We ran r²SCAN+rVV10 on Rb3Y3TiS8 (R-3m) and found that its principal component of the electric field gradient at the rubidium site is -7.62 ×10²¹ V/m², its asymmetry parameter of the electric field gradient at Rb is 0.24, its modulus of the rubidium nuclear quadrupole coupling e²Qq/h is 24.6 MHz, its position of the highest-frequency peak in the rubidium NQR spectrum is 12.4 MHz, its principal component of the electric field gradient at the yttrium site is 3.59 ×10²¹ V/m² and its asymmetry parameter of the electric field gradient at Y is 0.19. When Na3Eu3AlP4 (P63mc) is calculated with DFT-HSE06, the calculated Eg^dir is 0.88 eV.